With r²SCAN+rVV10, we obtain for C$_{28}$H$_{28}$Cl$_2$Sn$_2$ (space group P-1) a conduction-band density-of-states effective mass of 2.4 mₑ, an effective density of states for electrons at T = 300 K of 9.4e+19 cm^-3, an energy difference between the first and second conduction bands of 0.02 eV, an effective mass of a hole (m*$_h$) of 3.9 mₑ, a hole density-of-states effective mass of 5.0 mₑ and an effective valence band density of states (300 K) of 2.8e+20 cm^-3.
With r²SCAN+rVV10, we obtain for Tl$_2$LaBiSe$_4$ (space group P2/m) a conduction-band density-of-states effective mass of 0.29 mₑ, an effective density of states for electrons at T = 300 K of 4e+18 cm^-3, an energy difference between the first and second conduction bands of 0.28 eV, an effective mass of a hole (m*$_h$) of 0.41 mₑ, a hole density-of-states effective mass of 0.40 mₑ and an effective valence band density of states (300 K) of 6.3e+18 cm^-3.
Calculations on C$_{16}$H$_{12}$F$_4$N$_2$ (space group P2$_1$/c) with r²SCAN+rVV10 yield a conduction-band density-of-states effective mass of 6.9 mₑ, an effective density of states for electrons at T = 300 K of 4.5e+20 cm^-3, an energy difference between the first and second conduction bands of 0.00 eV, an effective mass of a hole (m*$_h$) of 2.8 mₑ, a hole density-of-states effective mass of 11 mₑ and an effective valence band density of states (300 K) of 9.3e+20 cm^-3.
With r2SCAN, we obtain for Cs$_2$SrMgF$_6$ (space group P4/mmm) a conduction-band density-of-states effective mass of 0.46 mₑ, an effective density of states for electrons at T = 300 K of 7.8e+18 cm^-3, an energy difference between the first and second conduction bands of 1.13 eV, an effective mass of a hole (m*$_h$) of 21 mₑ, a hole density-of-states effective mass of 31 mₑ and an effective valence band density of states (300 K) of 4.4e+21 cm^-3.
Calculations on K$_2$OsBr$_6$ (potassium hexabromoosmate) (space group C2/m) with r²SCAN+rVV10 yield a conduction-band density-of-states effective mass of 6.3 mₑ, an effective density of states for electrons at T = 300 K of 4e+20 cm^-3, an energy difference from the first conduction band to the next with the same spin of 0.00 eV, an effective mass of a hole (m*$_h$) of 2.2 mₑ, a hole density-of-states effective mass of 3.5 mₑ and an effective valence band density of states (300 K) of 1.6e+20 cm^-3.
With r2SCAN, we obtain for Cs$_2$AuF$_6$ (space group I4/mmm) a conduction-band density-of-states effective mass of 5.7 mₑ, an effective density of states for electrons at T = 300 K of 3.4e+20 cm^-3, an energy difference from the first conduction band to the next with the same spin of 0.36 eV, a hole density-of-states effective mass of 29 mₑ, an effective valence band density of states (300 K) of 3.8e+21 cm^-3 and an E(VB) − E(VB−1) in the spin channel of the valence-band maximum of 1.66 eV.
Calculations on Na2Cd2Se2S (space group C2/m) with r²SCAN+rVV10 yield a conduction-band density-of-states effective mass of 0.21 mₑ, an effective density of states for electrons at T = 300 K of 2.4e+18 cm^-3, an energy difference between the first and second conduction bands of 2.13 eV, an effective mass of a hole (m*$_h$) of 0.91 mₑ, a hole density-of-states effective mass of 1.5 mₑ and an effective valence band density of states (300 K) of 4.8e+19 cm^-3.
With r2SCAN, we obtain for CaLaAlO$_4$ (space group I4mm) a conduction-band density-of-states effective mass of 0.69 mₑ, an effective density of states for electrons at T = 300 K of 1.4e+19 cm^-3, an energy difference between the first and second conduction bands of 1.67 eV, an effective mass of a hole (m*$_h$) of 1.5 mₑ, a hole density-of-states effective mass of 3.6 mₑ and an effective valence band density of states (300 K) of 1.7e+20 cm^-3.
Calculations on K6CoSe4 (space group P63mc) with r²SCAN+rVV10 yield a conduction-band density-of-states effective mass of 2.1 mₑ, an effective density of states for electrons at T = 300 K of 7.4e+19 cm^-3, an energy difference from the first conduction band to the next with the same spin of 0.17 eV, an effective mass of a hole (m*$_h$) of 22 mₑ, a hole density-of-states effective mass of 15 mₑ and an effective valence band density of states (300 K) of 1.5e+21 cm^-3.
With r²SCAN+rVV10, we obtain for CsNaAgCl$_3$ (space group P2$_1$/m) a conduction-band density-of-states effective mass of 0.59 mₑ, an effective density of states for electrons at T = 300 K of 1.1e+19 cm^-3, an energy difference between the first and second conduction bands of 1.95 eV, an effective mass of a hole (m*$_h$) of 4.0 mₑ, a hole density-of-states effective mass of 6.3 mₑ and an effective valence band density of states (300 K) of 4e+20 cm^-3.
Calculations on KInGeO$_4$ (space group P2$_1$/m) with r2SCAN yield a conduction-band density-of-states effective mass of 0.40 mₑ, an effective density of states for electrons at T = 300 K of 6.4e+18 cm^-3, an energy difference between the first and second conduction bands of 2.98 eV, an effective mass of a hole (m*$_h$) of 2.3 mₑ, a hole density-of-states effective mass of 5.5 mₑ and an effective valence band density of states (300 K) of 3.2e+20 cm^-3.
Calculations on Na$_3$Cr$_3$TiO$_8$ (space group R-3m) with r²SCAN+U yield a conduction-band density-of-states effective mass of 6.7 mₑ, an effective density of states for electrons at T = 300 K of 4.3e+20 cm^-3, an energy difference from the first conduction band to the next with the same spin of 0.00 eV, an effective mass of a hole (m*$_h$) of 4.8 mₑ, a hole density-of-states effective mass of 5.9 mₑ and an effective valence band density of states (300 K) of 3.6e+20 cm^-3.
Calculations on LiScIrSb (space group F-43m) with r2SCAN yield a conduction-band density-of-states effective mass of 1.5 mₑ, an effective density of states for electrons at T = 300 K of 4.5e+19 cm^-3, an energy difference between the first and second conduction bands of 0.88 eV, an effective mass of a hole (m*$_h$) of 0.33 mₑ, a hole density-of-states effective mass of 2.2 mₑ and an effective valence band density of states (300 K) of 8.4e+19 cm^-3.
With r²SCAN+rVV10, we obtain for FrPd2S3 (space group R-3m) a conduction-band density-of-states effective mass of 1.3 mₑ, an effective density of states for electrons at T = 300 K of 3.7e+19 cm^-3, an energy difference between the first and second conduction bands of 0.58 eV, an effective mass of a hole (m*$_h$) of 3.5 mₑ, a hole density-of-states effective mass of 12 mₑ and an effective valence band density of states (300 K) of 1e+21 cm^-3.
Calculations on FeTiF$_6$ (space group C2) with r²SCAN+U yield a conduction-band density-of-states effective mass of 37 mₑ, an effective density of states for electrons at T = 300 K of 5.6e+21 cm^-3, an energy difference from the first conduction band to the next with the same spin of 0.00 eV, a hole density-of-states effective mass of 30 mₑ, an effective valence band density of states (300 K) of 4.2e+21 cm^-3 and an E(VB) − E(VB−1) in the spin channel of the valence-band maximum of 0.02 eV.
With r2SCAN, we obtain for La$_3$CuO$_6$ (space group Cmc2$_1$) a conduction-band density-of-states effective mass of 10 mₑ, an effective density of states for electrons at T = 300 K of 7.9e+20 cm^-3, an energy difference from the first conduction band to the next with the same spin of 0.00 eV, an energy separation to the opposite-spin conduction band minimum of 3.40 eV, an effective mass of a hole (m*$_h$) of 4.7 mₑ and a hole density-of-states effective mass of 5.1 mₑ.
Calculations on Sr3PbNiO6 (space group R-3c) with r²SCAN+U yield a conduction-band density-of-states effective mass of 0.42 mₑ, an effective density of states for electrons at T = 300 K of 6.9e+18 cm^-3, an energy difference from the first conduction band to the next with the same spin of 0.71 eV, an effective mass of a hole (m*$_h$) of 7.4 mₑ, a hole density-of-states effective mass of 15 mₑ and an effective valence band density of states (300 K) of 1.4e+21 cm^-3.
With r2SCAN, we obtain for Cs4UO5 (space group I4/m) a conduction-band density-of-states effective mass of 24 mₑ, an effective density of states for electrons at T = 300 K of 2.9e+21 cm^-3, an energy difference between the first and second conduction bands of 0.49 eV, an effective mass of a hole (m*$_h$) of 13 mₑ, a hole density-of-states effective mass of 19 mₑ and an effective valence band density of states (300 K) of 2.1e+21 cm^-3.
Calculations on Li$_2$Pt(OH)$_6$ (lithium hexahydroxoplatinate(IV)) (space group P-3) with r²SCAN+rVV10 yield a conduction-band density-of-states effective mass of 4.0 mₑ, an effective density of states for electrons at T = 300 K of 2e+20 cm^-3, an energy difference between the first and second conduction bands of 0.03 eV, an effective mass of a hole (m*$_h$) of 3.5 mₑ, a hole density-of-states effective mass of 9.2 mₑ and an effective valence band density of states (300 K) of 7e+20 cm^-3.
With r²SCAN+rVV10, we obtain for PSe3Cl (space group P21) a conduction-band density-of-states effective mass of 0.96 mₑ, an effective density of states for electrons at T = 300 K of 2.4e+19 cm^-3, an energy difference between the first and second conduction bands of 0.35 eV, an effective mass of a hole (m*$_h$) of 1.6 mₑ, a hole density-of-states effective mass of 4.3 mₑ and an effective valence band density of states (300 K) of 2.2e+20 cm^-3.
With r²SCAN+rVV10, we obtain for HgInGaSe4 (space group I-4) a conduction-band density-of-states effective mass of 0.13 mₑ, an effective density of states for electrons at T = 300 K of 1.2e+18 cm^-3, an energy difference between the first and second conduction bands of 1.41 eV, an effective mass of a hole (m*$_h$) of 0.72 mₑ, a hole density-of-states effective mass of 1.7 mₑ and an effective valence band density of states (300 K) of 5.4e+19 cm^-3.
With r²SCAN+rVV10, we obtain for Cs$_6$Br$_2$ClF$_3$ (space group C2/m) a conduction-band density-of-states effective mass of 0.41 mₑ, an effective density of states for electrons at T = 300 K of 6.5e+18 cm^-3, an energy difference between the first and second conduction bands of 0.27 eV, an effective mass of a hole (m*$_h$) of 5.2 mₑ, a hole density-of-states effective mass of 6.6 mₑ and an effective valence band density of states (300 K) of 4.3e+20 cm^-3.
Calculations on cubic HoCu3Fe4O12 (space group Im-3) with r²SCAN+U yield a conduction-band density-of-states effective mass of 28 mₑ, an effective density of states for electrons at T = 300 K of 3.8e+21 cm^-3, an energy difference from the first conduction band to the next with the same spin of 0.00 eV, an effective mass of a hole (m*$_h$) of 2.3 mₑ, a hole density-of-states effective mass of 4.5 mₑ and an effective valence band density of states (300 K) of 2.4e+20 cm^-3.
Calculations on K$_3$IrO$_3$ (space group P6$_3$/mmc) with r2SCAN yield a conduction-band density-of-states effective mass of 9.3 mₑ, an effective density of states for electrons at T = 300 K of 7.1e+20 cm^-3, an energy difference between the first and second conduction bands of 0.22 eV, an effective mass of a hole (m*$_h$) of 7.9 mₑ, a hole density-of-states effective mass of 10 mₑ and an effective valence band density of states (300 K) of 8.5e+20 cm^-3.
Calculations on MnAlCrO$_4$ spinel (space group Imma) with r²SCAN+U yield a conduction-band density-of-states effective mass of 0.68 mₑ, an effective density of states for electrons at T = 300 K of 1.4e+19 cm^-3, an energy difference from the first conduction band to the next with the same spin of 0.28 eV, an energy separation to the opposite-spin conduction band minimum of 0.48 eV, an effective mass of a hole (m*$_h$) of 1.4 mₑ and a hole density-of-states effective mass of 1.3 mₑ.
With r²SCAN+U, we obtain for Mn2Si(P2O7)2 (space group C2/c) a conduction-band density-of-states effective mass of 0.51 mₑ, an effective density of states for electrons at T = 300 K of 9.1e+18 cm^-3, an energy difference from the first conduction band to the next with the same spin of 0.60 eV, an effective mass of a hole (m*$_h$) of 17 mₑ, a hole density-of-states effective mass of 11 mₑ and an effective valence band density of states (300 K) of 9e+20 cm^-3.
Calculations on Li3PuSe3 (space group R-3) with r2SCAN yield a conduction-band density-of-states effective mass of 21 mₑ, an effective density of states for electrons at T = 300 K of 2.4e+21 cm^-3, an energy difference from the first conduction band to the next with the same spin of 0.02 eV, a hole density-of-states effective mass of 26 mₑ, an effective valence band density of states (300 K) of 3.3e+21 cm^-3 and an E(VB) − E(VB−1) in the spin channel of the valence-band maximum of 0.04 eV.
Calculations on Rb$_3$AgCr$_2$O$_8$ (space group P-3m1) with r2SCAN yield a conduction-band density-of-states effective mass of 17 mₑ, an effective density of states for electrons at T = 300 K of 1.7e+21 cm^-3, an energy difference between the first and second conduction bands of 0.02 eV, an effective mass of a hole (m*$_h$) of 20 mₑ, a hole density-of-states effective mass of 23 mₑ and an effective valence band density of states (300 K) of 2.8e+21 cm^-3.
With r²SCAN+U, we obtain for Ni$_3$(PO$_4$)$_2$ (nickel phosphate) (space group Cmce) a conduction-band density-of-states effective mass of 4.2 mₑ, an effective density of states for electrons at T = 300 K of 2.2e+20 cm^-3, an energy difference from the first conduction band to the next with the same spin of 0.00 eV, an energy separation to the opposite-spin conduction band minimum of 0.23 eV, an effective mass of a hole (m*$_h$) of 4.2 mₑ and a hole density-of-states effective mass of 3.1 mₑ.
With r2SCAN, we obtain for LiSi$_2$N$_3$ (space group Cmc2$_1$) a conduction-band density-of-states effective mass of 1.0 mₑ, an effective density of states for electrons at T = 300 K of 2.6e+19 cm^-3, an energy difference between the first and second conduction bands of 0.09 eV, an effective mass of a hole (m*$_h$) of 2.0 mₑ, a hole density-of-states effective mass of 5.9 mₑ and an effective valence band density of states (300 K) of 3.6e+20 cm^-3.
With r²SCAN+rVV10, we obtain for C$_{14}$H$_{17}$BF$_2$N$_4$ (space group P-1) a conduction-band density-of-states effective mass of 5.2 mₑ, an effective density of states for electrons at T = 300 K of 3e+20 cm^-3, an energy difference between the first and second conduction bands of 0.02 eV, an effective mass of a hole (m*$_h$) of 3.1 mₑ, a hole density-of-states effective mass of 8.2 mₑ and an effective valence band density of states (300 K) of 5.9e+20 cm^-3.
Calculations on Tl$_2$ZrSe$_3$ (space group P2$_1$/m) with r²SCAN+rVV10 yield a conduction-band density-of-states effective mass of 2.4 mₑ, an effective density of states for electrons at T = 300 K of 9.4e+19 cm^-3, an energy difference between the first and second conduction bands of 0.16 eV, an effective mass of a hole (m*$_h$) of 0.33 mₑ, a hole density-of-states effective mass of 0.46 mₑ and an effective valence band density of states (300 K) of 7.8e+18 cm^-3.